DFT results

crystal & space group & system & theory & distance from the Si atom to its nearest neighbour, Ge (charge -1) [Å] & displacement of the Si atom from the lattice site (charge -1) [Å] & distance from the Si atom to its nearest neighbour, Ge (charge -2) [Å] & displacement of the Si atom from the lattice site (charge -2) [Å] \\
\hline
Ge$_{4}$Se$_{3}$S & P$\bar{1}$, No. 2 & silicon substitutional on selenium, ordered-alloy cell, site 2i, Ge coordination number 3, mean interatomic distance to these Ge atoms 2.57 Å & DD-RSH-CAM & 2.47 & 0.20 & 2.47 & 0.07 \\